First-principles data

the reaction Mo(N(CH3)2)2(NH2)* + H* → Mo(N(CH3)2)(NH2)* + HN(CH3)2* on Mo/N-terminated β-Mo2N(001) was studied in rev-vdW-DF2 (remark: the saddle is only one stage's, and another may be higher; DFT didn't follow the whole path), where its Mo-N distance in the transition state (breaking bond) equals 2.27 Å, its N-H distance in the transition state (forming bond) equals 1.33 Å, its magnitude of the transition state's imaginary frequency (rigid slab) equals 1074 cm-1, its net Bader charge on the adsorbate in the transition state equals -0.25 e and its zero-point correction to the forward barrier equals 0.03 eV.